Computed values

## AlScO3 (Pm-3m)
r2SCAN meta-GGA results
formation energy: -3.21 eV per atom